First-principles data

- CuFeSb (space group P4/nmm): rVV10 lowest optical-branch frequency at the BZ center (negative for an imaginary mode) 84.99 1/cm
- HgSrS2O8 (space group R-3, No. 148): GGA-PBEsol lowest optical-branch frequency at the BZ center (negative for an imaginary mode) 58.54 1/cm
- Si2H2Cl4 (space group P21/c, No. 14), at 1 GPa: HSE06+D3 lowest optical-branch frequency at the BZ center (negative for an imaginary mode) 38.13 1/cm
- PbZrN2 (space group R-3m): BEEF-vdW lowest optical-branch frequency at the BZ center (negative for an imaginary mode) -102.0 1/cm